r²SCAN gives an In atom (bonded to 6 O at 2.11 to 2.37 Å) in low-density amorphous structure of InGaZnO₄ at 5.24 grams per cubic centimetre (defect-free quenched configuration #1) (remark: such values missed their lab check, which had only other elements; a learned potential made the glass) a ¹¹⁵In quadrupole coupling C_Q (eQV_zz/h) of -143 MHz and a quadrupolar asymmetry parameter ηQ of 0.71.